DFT results

PBE+U predicts that YMnWO6 (space group C2/c, No. 15) has a largest spin moment on one atom of 3.850 μB.
GGA-PBEsol predicts that geversite (PtSb2) has a density of states within about 0.4 eV of the Fermi level of 0.174 states/eV per atom.
PBE+U gives Ba3HgCrO6 (space group C2/c, No. 15) a net magnetic moment of 0.18 μB per atom.
CHGNet 0.3.0 (machine-learned potential) gives LaPd2Si2 (space group I4/mmm) (-0.75% biaxial strain in the (001) plane) an energy relative to the unstrained cell of 0.624 meV/atom and a mean in-plane stress, positive in tension of -0.662 GPa.
LDA (VWN) gives ZnHgI4 (space group P-4m2, No. 115) a hole mass (harmonic mean over directions) of 0.508 m_e.
GGA-PBEsol gives Mg2STe (space group P3m1, No. 156) a volume of 27.5 Å³ per atom.
PET-MAD-S 1.6 (machine-learned potential) predicts that La5Sb3 (space group P63/mcm, No. 193) (lattice parameters set to La5Pb3 values) (remark: without LO-TO splitting) has a highest zone-center phonon frequency of 125 cm⁻¹.
GGA-PBE gives Cd3SSe2 (space group P3m1, No. 156) a formation energy of -0.62 eV per atom.
GGA-PBE predicts that Pt2GeSi (space group Pmc21, No. 26) ((001) in-plane biaxial strain of +2%) has a longest distance from Pt to its first shell of neighbours of 3.046 Å and a strain normal to the (001) plane of -1.931 %.
GGA-PBE gives zinc-blende GaSb a volume of 30.1 Å³ per atom.
r²SCAN predicts that AlN (space group Fm-3m, No. 225) ((110) in-plane biaxial strain of -4.5%) has a density of 4.445 g/cm³, a mean distance to the nearest neighbour of 1.931 Å, a shortest distance from N to its first shell of neighbours of 1.931 Å, a longest distance from N to its first shell of neighbours of 1.993 Å and a strain normal to the (110) plane of 1.477 %. In the lab, unstrained AlN (wurtzite, P63mc) shows a density of 3.26 g/cm³ (300 K).
GGA-PBEsol gives NaBiSeTe (space group R3m, No. 160) an elastic constant C33 of 43.08 GPa, an elastic constant C44 of 19.00 GPa, a Poisson's ratio (Hill average) of 0.261, a longitudinal speed of sound in a polycrystal of 3.048 km/s, a transverse speed of sound in a polycrystal of 1.734 km/s and an elastic Debye temperature of 186.5 K.